DFT results

2H-YCuO2 (P63/mmc) (-1% biaxial strain in the (0001) plane) was studied in HSE, where its computed smallest direct gap equals 4.079 eV.